DFT results

DFT-r2SCAN gives Hf2Nb2Zn (I4/mmm) an interband ε2 (0.5 eV) of 52, an interband ε2 (0.75 eV) of 47, an interband ε2 (1 eV) of 32, an interband ε2 (1.25 eV) of 24, an interband ε2 (1.5 eV) of 22 and an interband ε2 (2 eV) of 23.